hexagonal Y₂Ge (P-62m) / r²SCAN / volume 25.8 Å³/atom
triclinic Zn₄MoN₄ (P1) / r²SCAN / volume 12.6 Å³/atom
triclinic Ba₂AgC (P1) / r²SCAN / volume 33.6 Å³/atom
SrCaCrTiO6 (C2/c) / r2SCAN+U / volume 11.2 Å³/atom
tetragonal Cs₃SI (P4/nmm) / r²SCAN / volume 47.3 Å³/atom
tetragonal VNiSb (I4/mmm) / r²SCAN / volume 15.6 Å³/atom
triclinic Cu₃Nb₂N₃S (P1) / r2SCAN+rVV10 / volume 11.9 Å³/atom
triclinic CuAu₅Se₃ (P1) / r2SCAN+rVV10 / volume 20.8 Å³/atom